When a freestanding (100)-oriented antipolar Pbca HfO2 thin film with a thickness of 6 cation layers (indexed on a 10.0 × 5.2 × 5.0 Å cell, with 2 NH3 taken up on each face per 26 Å² cell) is calculated with r²SCAN+rVV10 (remark: not checked against measurements), the CN_eff (cation layer 1 from the surface, two-face average) is 6.8, the CN_eff (cation layer 2 from the surface, two-face average) is 6.9 and the CN_eff (cation layer 3 from the surface, two-face average) is 6.9.